Q: What does r²SCAN+rVV10 with HSE06 band edges give for the Ta3AlC2(0001) (P6_3/mmc)/La2SiO5(010) (P2_1/c) interface (remark: this method failed a lab check: a barrier's change between two metals on one substrate)?
A: The electron barrier height is 2.11 eV and the hole barrier height is 4.13 eV.

Q: What does r²SCAN with HSE06 band edges give for CaSi on Si(111), with segregated Sb (remark: this method failed its lab check)?
A: The electron barrier height is 0.67 eV and the hole barrier height is 0.44 eV.

Task: estimate the r²SCAN+rVV10 with HSE06 band edges result for the TaSi2(10-10) (P6_422)/KAs(001) (P2_12_12_1) interface (remark: this method failed a lab check: a barrier's change between two metals on one substrate).
Answer: electron barrier height 0.31 eV and hole barrier height 1.04 eV

Task: estimate the r²SCAN with HSE06 band edges result for YCu5 on InGaAs2(001) (remark: this method failed its lab check).
Answer: electron barrier height -0.44 eV and hole barrier height 0.95 eV